Simulation summary

HSE06 on r²SCAN+rVV10 geometries gives α-PbO2-type TiO2 with 2 Ga for Ti and 2 Sb for Ti in 8 formula units (lowest arrangement found, stress-free, space group C2/c) (remark: not checked against measurements; the α-PbO2-type cell's phonons weren't tested) a calculated band-gap energy of 4.17 eV. ωB97M-V//ωB97X-D3(BJ) gives the reaction SiH(OH)3⁺(g) → SiH(OH)2(g) + OH⁺(g) (remark: not checked against measurements) a dissociation energy D_0 of 8.16 eV. RPBE//rev-vdW-DF2 gives PF2O(a) → PF2(a) + O(a) on the Rh(211) facet (remark: not checked against measurements) a surface reaction energy ΔE, each adsorbate in its own cell of 0.03 eV. harmonic transition-state theory on r²SCAN+rVV10//rev-vdW-DF2 gives splitting of AlH(CH3)* into AlH* + CH3* on the mixed aluminum/rhodium-terminated RhAl(110) surface (remark: the same calculation in rev-vdW-DF2 missed its lab check on barriers; a bond is so stretched that an adsorbate may be little more than its pieces; the barrier may be far too high, as the path may not begin at the reactant's lowest pose) a log10 k_fwd (s⁻¹) at 200 °C of -3.3, a log10 k_fwd (s⁻¹) at 300 °C of -0.6 and a log10 k_fwd (s⁻¹) at 400 °C of 1.3. HSE predicts that Gd_Si in sinoite (Si2ON2) (remark: the host's gap may be too narrow; not checked against measurements; 4f levels left out) has a (0/3+) defect level above the top of the valence band of 0.73 eV, a (0/3+) defect level below the bottom of the conduction band of 5.87 eV, a (−/0) defect level above the top of the valence band of 1.07 eV and a (−/0) defect level below the bottom of the conduction band of 5.52 eV. rev-vdW-DF2//r²SCAN+rVV10 gives ClF3 on the unhydroxylated, clean rutile SnO2(110) slab (coverage 0.78 per nm², intact) (remark: not checked against measurements; depends on the slab's thickness; at best metastable, as a reacted form is lower in r2SCAN+rVV10) a ΔE_ads (negative means binding) of -0.82 eV. r²SCAN+rVV10//rev-vdW-DF2 gives the surface reaction Hf(NH)I4_ads → Hf(NH)I3_ads + I_ads on HfN(100), Hf/N termination (remark: the same calculation in rev-vdW-DF2 missed its lab check; the program warned about an electronic state) an energy barrier for the surface reaction from the adsorbed initial state of 0.33 eV. HISS predicts that F on O's site in amorphous Ga2O3 (at an O site originally bonded to Ga at 1.86 Å, Ga at 1.86 Å, Ga at 1.91 Å, Fermi level at the conduction band minimum, against ½F2 and ½O2) (remark: a learned potential made the glass; not checked against measurements; one site in one model; includes a lasting rearrangement of the glass) has a formation energy in charge state -1 of -0.17 eV. HSE06 (relaxed in HSE06) predicts that a substitutional chlorine impurity (Cl_O) in an amorphous oxide of In and Zn in the atomic ratio 1:1 (at an O site originally bonded to Zn at 1.97 Å, In at 2.17 Å, In at 2.17 Å, In at 2.22 Å) (remark: a learned potential made the glass; not checked against measurements; one site in one model) has a reaction energy ΔE for V_O (charge +2) + ½Cl2 → filled site (charge +1) with EF at the conduction band minimum (negative if favourable) of -1.62 eV. HISS gives a substitutional fluorine impurity (F_O) in amorphous In-Ga-Zn-O of composition In:Ga:Zn = 1:3:6 (at an O site originally bonded to Ga at 1.84 Å, Zn at 1.99 Å, Zn at 2.01 Å, Zn at 2.07 Å, Fermi level at the conduction band minimum, against ½F2 and ½O2) (remark: a learned potential made the glass; not checked against measurements; one site in one model) a formation energy in charge state +1 of -0.22 eV and a formation energy in charge state -1 of 0.40 eV. ωB97M-V//PBE0-D3(BJ) predicts that the gas-phase reaction Al(tBu)3 + NH3 → Al(tBu)2(NH2) + isobutane (remark: not checked against measurements; the barrier from the reactants' complex may be much higher) has an enthalpy of activation at 298 K (one step, relative to separated reactants) of 6.5 kJ mol⁻¹, a GTS − ΣG(separated reactants) at 298 K and 1 bar, one step of 54 kJ mol⁻¹, a GTS − ΣG(separated reactants) at 500 K and 1 bar, one step of 85 kJ mol⁻¹ and a GTS − ΣG(separated reactants) at 700 K and 1 bar, one step of 116 kJ mol⁻¹. PBE0-D3(BJ) predicts that the gas-phase reaction Li(NEtMe) → LiH + MeN=CHMe (remark: not checked against measurements) has an enthalpy of reaction at 298 K of 144.4 kJ mol⁻¹ and a reaction entropy change at 298 K, 1 bar of 137 J/(mol K).